Calculated properties

Within r²SCAN+rVV10, BaAgNbS₄ in P2₁/m, #11 is found to have a bandgap pressure coefficient αP of -54.0 meV/GPa, a theoretical dE_g/d ln V of 1.47 eV and a bulk modulus under hydrostatic loading of 27.1 GPa.
SnV₅(PO₄)₆ in P1, #1 was studied in HSE06, where its theoretical band gap equals 0.18 eV.
Sc₂InAl₂ in Cmmm, #65 was studied in r²SCAN, where its lightness in the CIE L*a*b* color space equals 77, its CIE a* equals 1, its CIELAB b* equals 4 and its chroma C* equals 4.
Nb₄AuInC₂ in P-6m2, #187 was studied in r²SCAN, where its Fermi-level density of states g(EF) in the presence of SOC equals 0.39 per eV per atom.
Ni₈GeAs₂ in C2/m, #12 was studied in r²SCAN, where its spectral width of the indefinite-permittivity range equals 0.00 eV and its average interband ε₂ between 800 and 2500 nm equals 40.
Within r²SCAN, iridium monoboride in Cmcm, #63 is found to have an intensity reflection coefficient at 450 nm of 48 %, an intensity reflection coefficient at 550 nm of 48 %, an intensity reflection coefficient at 633 nm of 47 % and an intensity reflection coefficient at 650 nm of 47 %.
Sc₂ZnIn₅ in Amm2, #38 was studied in r²SCAN, where its NN In–In separation equals 3.03 angstrom, its shortest Sc–In bond length equals 3.06 angstrom and its shortest Zn–In bond length equals 3.10 angstrom.
Within r²SCAN, VFeCu in Cmcm, #63 is found to have a 3d orbital population per V atom (occupied states) of 4.0, a vanadium 3d band centre (filled states only, Fermi level at zero) of -2.32 eV, a 3d orbital population per Fe atom (occupied states) of 6.7, an iron 3d band centre (filled states only, Fermi level at zero) of -3.02 eV, a 3d orbital population per Cu atom (occupied states) of 9.7 and a copper 3d band centre (filled states only, Fermi level at zero) of -3.38 eV.
CaAu2Zn4 in P42/mnm was studied in r²SCAN, where its ε2 at 3 eV excluding the intraband (Drude) term equals 11 and its ε2 at 5 eV excluding the intraband (Drude) term equals 3.7.
Within GW (G0W0@r²SCAN), Cu₃NbTe₂S₂ in Cmm2, #35 is found to have a theoretical band gap of 1.71 eV.
MgNb₄Pt₅ in P4/mmm, #123 was studied in r²SCAN, where its E_f equals -0.74 eV/atom.
CaLa₂Ni₃Pt₆ in R-3m, #166 was studied in r²SCAN, where its theoretical band gap including spin-orbit coupling equals 0.00 eV.
Ti₄VAu₃ in P4/mmm, #123 was studied in r²SCAN, where its logarithmic derivative of the magnetic moment with respect to volume equals 3.92 and its bulk modulus under hydrostatic loading equals 136 GPa.
Within r²SCAN, Sr₂Pd₃In in R-3m, #166 is found to have a magnitude of the Pd quadrupole coupling constant of 144 MHz, a highest Pd NQR frequency of 42.1 MHz, a principal EFG component Vzz at the In site of -7.68 ×10²¹ V/m², a η of the EFG at In of 0.00, a magnitude of the In quadrupole coupling constant of 143 MHz and a highest In NQR frequency of 23.9 MHz.
2H-gallium(III) arsenide was studied in r²SCAN, where its elastic constant C11 equals 141 GPa, its elastic constant C12 equals 45.0 GPa, its elastic constant C13 equals 27.9 GPa, its elastic constant C33 equals 165 GPa and its elastic constant C44 equals 38.5 GPa.
Hf₄FeCoP₂ in Pm, #6 was studied in r²SCAN, where its Fermi-level density of states g(EF) in the presence of SOC equals 0.47 per eV per atom and its cohesive energy per atom with spin-orbit coupling (SOC) equals 5.86 eV/atom.
Ca₂Pd₂Au in Immm, #71 was studied in r²SCAN, where its Fermi-level density of states g(EF) in the presence of SOC equals 0.31 per eV per atom.
Within r²SCAN, Tm₆WO₁₂ in R-3, #148 (remark: 4f levels left out) is found to have a distance to the convex hull of 0.0 meV per atom, a ρ of 9.48 g/cm^3 and a spin-orbit-corrected formation energy per atom of -3.714 eV/atom.
Within r²SCAN, Cr2PdC in R3m is found to have a spectral width of the indefinite-permittivity range of 0.00 eV and an average interband ε₂ between 800 and 2500 nm of 43.
RuRh₄Pd in P4/mmm, #123 was studied in r²SCAN, where its position of the reflectivity dip equals 390 nm and its dip reflectivity R_dip equals 75 %.
Within r²SCAN, Ba₂Cu(BO₃)₂ in C2/m, #12 is found to have an elastic constant C44 of 31.4 GPa, an elastic constant C55 of 22.8 GPa, an elastic constant C66 of 13.5 GPa, an elastic constant C15 of 13.2 GPa, an elastic constant C25 of 1.6 GPa and an elastic constant C35 of 9.4 GPa.
Na2CeSnSe4 in P2/m was studied in r²SCAN+rVV10, where its magnetization equals 0.043 T and its degree of spin polarisation at the Fermi energy equals 61 %.
NdSeCl in Pnma was studied in r²SCAN+rVV10, where its volume equals 28.6 Å3/atom.
Within r²SCAN, Ca₅V₃O₁₃ in P6₃/m, #176 is found to have a shortest V–O bond length of 1.70 angstrom and a shortest Ca–O bond length of 2.32 angstrom.
Within r²SCAN, Nb₅Si in Cmmm, #65 is found to have a spectral width of the indefinite-permittivity range of 0.00 eV and an average interband ε₂ between 800 and 2500 nm of 62.
Within r²SCAN, Zr₆MnGa₂ in P-62m, #189 is found to have a Bader partial charge averaged over Zr sites of 0.89 e, a Bader partial charge averaged over Mn sites of -1.92 e and a Bader partial charge averaged over Ga sites of -1.72 e.
Within r²SCAN, Ni₆GaAs in P4/mmm, #123 is found to have a volume of 11.1 Å3/atom.
La₂Pd₂SnP in P-6m2, #187 was studied in r²SCAN, where its 5s orbital population per Sn atom (occupied states) equals 1.3, its tin 5s band centre (filled states only, Fermi level at zero) equals -7.40 eV, its 5p orbital population per Sn atom (occupied states) equals 3.0, its tin 5p band centre (filled states only, Fermi level at zero) equals -1.90 eV, its 3p orbital population per P atom (occupied states) equals 3.8 and its phosphorus 3p band centre (filled states only, Fermi level at zero) equals -2.94 eV.
NiRhCu₂ in C2/m, #12 was studied in r²SCAN, where its site-projected magnetic moment of Ni equals 0.41 μB and its site-projected magnetic moment of Rh equals 0.41 μB.
In the lab, La2CuO4 (Cmce) shows an electronic permittivity of 5. T′-lanthanum cuprate in I4/mmm, #139 was studied in r²SCAN shifted to the HSE06 gap, where its long-wavelength limit of the optical refractive index n∞ equals 2.28, its ion-clamped dielectric constant equals 5.18, its real refractive index (589 nm) equals 2.48, its optical birefringence (λ → ∞) equals 0.421, its birefringence value (Δn) at λ = 589 nm equals 0.660 and its threshold energy for direct absorption of 1 per micrometer equals 2.91 eV.
Within r²SCAN, Sr₂Pd₃Al₉ in C2/c, #15 is found to have a ρ × λ (worst axis) of 68.3 ×10⁻¹⁶ Ω m².
Within r²SCAN, wurtzite-stannite Ag₂ZnSiS₄ is found to have a bandgap pressure coefficient αP of 49.6 meV/GPa, a theoretical dE_g/d ln V of -3.28 eV, a theoretical slope of the minimum direct gap vs. ln(V/V0) of -3.28 eV and a bulk modulus under hydrostatic loading of 66.1 GPa.